We ran scalar-relativistic LDA on the isolated neutral Cl–Se diatomic system (lowest-lying state found, measured from the free-atom dissociation limit) (remark: not checked against measurements) and found that its two-body interaction energy at 1.8 Å separation is -2.368 eV and its two-body interaction energy at 2 Å separation is -3.719 eV.
We ran DFT-r2SCAN on BaPd2P2 (space group No. 123) and found that its lattice parameter a is 4.274 Å and its lattice constant c is 5.727 Å. Measurements on BaPd2P2 (P4/mmm) find a = 4.256, c = 5.647 Å (CeMg2Si2 type, powder).